DFT (r2SCAN) gives Nb3AsP2 in Cm (+1% biaxial strain parallel to (010)) an elastic strain energy of 2.743 meV/atom and a mean in-plane stress σ∥ (positive = tensile) of 2.825 GPa.

HSE06@PBE gives ordered In0.5Ga0.5S in R3m a computed lowest direct bandgap of 1.710 eV.